DFT results

Task: estimate the mBEEF result for hexagonal NaVCl₃ [P6₃/mmc] (remark: not the ground state).
Answer: maximum spin magnetic moment on a single atom 2.685 μ_B